With PBE, we obtain for Sc$_2$GaAlN$_4$ (Pmm2) an electron effective mass of 0.82 electron masses. Calculations on CdHgS$_2$ (P$\bar{4}$m2) with r²SCAN+D4 yield an electron effective mass of 0.08 electron masses. Calculations on Na2In2GeS6 (Cc) with PBE yield an electron effective mass of 0.30 electron masses. Calculations on MgCd$_4$Se$_2$Te$_3$ (I$\bar{4}$m2) (+1.5% uniaxial strain along [110]) with LDA yield an electron effective mass of 0.06 electron masses.